DFT results

| Crystal | Space group | System | Functional | Remark | Result |
|---|---|---|---|---|---|
| titanium(III) oxyfluoride (TiOF) | No. 123 | - | r²SCAN+rVV10 | the magnetic order is undecided | largest atomic moment 0.20 μB; magnetisation 0.00 T; size of the spin polarisation at Fermi level 0.0 %; lead of parallel spins over the best other order -1 meV per magnetic atom |
| Ho2O2(CN2) | No. 164 | - | DFT-r2SCAN | - | density 7.01 g/cm³; energy above competing phases -70 meV/atom |
| Pt2OCl2 | No. 141 | - | r²SCAN+rVV10 | - | volume 20.3 Å³ per atom |
| BeSnF4 | Pbcn | - | the Bethe-Salpeter equation (on r²SCAN's bands) | - | binding energy of the lowest singlet exciton by the Bethe-Salpeter equation 1.028 eV; height of the first bright exciton above the lowest singlet 453 meV; separation of the lowest singlet from the first that isn't dark 453 meV; total oscillator strength of the first bright exciton 1.58 per nm³; best-polarised oscillator strength of the first bright exciton 4.7 per nm³; height of the lowest singlet exciton above the lowest triplet 1191.4 meV |
| ZrCuGe2 | P4/nmm | - | DFT-r2SCAN | - | density 7.55 g/cm³; energy above competing phases -15 meV/atom; cohesive energy 4.84 eV/atom; states at Fermi level 0.40 per eV per atom |
| LiB2CN | No. 51 | - | r²SCAN+rVV10 | - | density 2.13 g/cm³; cohesive energy 6.12 eV/atom |
| CsNaZrF6 | No. 216 | temperature: 300 | Boltzmann equation in r²SCAN | - | mean lattice thermal conductivity in r2SCAN at 300 K 0.99 W/(m K) |
| NaSrAsTe3 | No. 1 | - | at 0 K, r²SCAN+rVV10 | - | largest clamped Pockels coefficient r 20.83 pm/V; largest clamped n³r 395.5 pm/V; clamped n³r over the permittivity along the field in the best direction 34.55 pm/V |